First-principles data

DFT-r2SCAN run on Sr4CaB3N6 in Im-3m finished: per-atom electron population of the occupied B(2p) states = 1.5, occupied B 2p band centre relative to EF = -6.63 eV, per-atom electron population of the occupied N(2p) states = 4.5, occupied N 2p band centre relative to EF = -5.92 eV
r2SCAN+U run on In2NpBr4Cl2 in C2/m finished: per-atom electron population of the occupied Br(4p) states = 5.3, DOS-weighted average of E − E_VBM over occupied Br 4p states = -1.87 eV, per-atom electron population of the occupied Cl(3p) states = 5.3, DOS-weighted average of E − E_VBM over occupied Cl 3p states = -2.29 eV